Simulation summary

r2SCAN+D3(BJ) run on Cs4Pd2Te3Se (Pm, monoclinic) finished: V/N = 36.1 A^3/atom
HSE06 run on Rb3RhCl2F4 (C2/m) finished: V/N = 26.2 A^3/atom